DFT results

anatase TiO2 (I41/amd), Nb on Ti's site next to Y on Ti's site / HSE / pairing energy for Fermi energy at mid-gap (isolated defects minus complex) 0.09 eV / pairing energy for Fermi energy at the conduction band edge (isolated defects minus complex) 0.09 eV / pairing energy for neutral defects (isolated defects minus complex) 2.79 eV
perovskite LiNiH3, (1 1 0) surface, outermost layer half a layer of H, subsurface LiNiH / r²SCAN / out-of-plane displacement of outer hydrogen atoms (positive away from the slab centre) -0.23 Å
Ca3AsN (Pnma), N vacancy (VN) / DD-RSH-CAM (remark: further charges may be stable) / double donor level (2+/+) above E_v 0.95 eV / double donor level (2+/+) below E_c 0.97 eV / donor level (+/0) above E_v 1.92 eV / donor level (+/0) below E_c 0.00 eV
Zr2Ir (I4/mcm), (1 1 0) surface, outermost layer half a layer of Zr, subsurface Zr / r²SCAN / E_vac − E_F 3.39 eV
MnCo4Ge6 (I-42m), (0 0 1) surface, outermost layer 2 Ge, subsurface 2 Co / r²SCAN / scalar surface stress ½ Tr f (positive if tensile) 2.1 N/m
ordered Mg0.75Zn0.25O (P4/mmm), (1 1 1) surface, outermost layer half a layer of ZnO, subsurface MgO / r²SCAN / out-of-plane displacement of outer oxygen atoms (positive away from the slab centre) 0.13 Å / out-of-plane displacement of outer zinc atoms (positive away from the slab centre) 0.04 Å
α-aluminum fluoride (R-3c), F vacancy (VF) / r²SCAN with HSE06 band edges / number of unpaired electrons (q = +1) 0.00 / number of unpaired electrons (q = 0) 1 / number of unpaired electrons (q = -1) 0.00
C14H20Br3IN2 (C2/c) / r²SCAN+rVV10 / energy above the hull (EAH) 111 meV per atom / atomization energy per atom 4.42 eV/atom / mass per unit volume 2.02 g cm⁻³ / formation energy with SOC -0.171 eV/atom
CuAu-ordered GaAs0.5P0.5, neutral As vacancy (VAs), As-rich / r²SCAN / defect formation energy (no ionic relaxation) 4.27 eV / ΔM_net 1 Bohr magnetons
Ca2GeO4 (Pnma), N on O's site, site 4c at 0.41 0.25 0.26 / r²SCAN with HSE06 band edges / number of unpaired electrons (q = +3) 2 / number of unpaired electrons (q = +2) 1 / number of unpaired electrons (q = 0) 1 / number of unpaired electrons (q = -1) 0.00
ordered In0.5Al0.5Sb (P-4m2), (0 0 1) surface, outermost layer half a layer of In, subsurface Sb / r²SCAN+rVV10 / energy separation of unfilled surface states below the conduction-band bottom 0.37 eV / scalar surface stress ½ Tr f (positive if tensile) 0.5 N/m
Ta2VF12 (P-1), (0 0 1) surface, outermost layer F, subsurface F, F and Ta / r²SCAN+U+rVV10 / local magnetic moment of the topmost V atoms 2.25 Bohr magnetons
Ba3Sb (P21/m) / r²SCAN+rVV10 / E_form -0.74 eV/atom
Au3ScO6 (P-1), N-for-O substitution (NO), site 2i at 0.32 0.65 0.67, in equilibrium with the phases into which the crystal would decompose / r²SCAN with HSE06 band edges / defect formation energy of the +1 charge state for E_F at the valence band edge 3.57 eV / defect formation energy of the 0 charge state for E_F at the valence band edge 3.87 eV / defect formation energy of the -1 charge state for E_F at the valence band edge 5.92 eV
MgSiO3 (Pbca), Mg on Si's site, site 8c at 0.2 0.03 0.84 / r²SCAN with HSE06 band edges / number of unpaired electrons (q = +1) 1 / number of unpaired electrons (q = 0) 0.00 / number of unpaired electrons (q = -1) 1 / number of unpaired electrons (q = -2) 0.00
tetragonal chalcocite (Cu₂S), Cu-site Er / r²SCAN with HSE06 band edges (remark: further charges may be stable) / zero-phonon energy for hole capture at a centre of charge 0 1.37 eV / Franck-Condon shift d_FC for capture of a hole by a center of charge 0 0.16 eV / average vibrational quantum for hole capture by a center of charge 0 24 meV / lower bound on the Huang–Rhys factor S for hole capture in charge state 0 6.9 / classical hole capture barrier (q = 0) 2.25 eV / peak photon energy emitted if hole capture by the 0 charge state is radiative 1.21 eV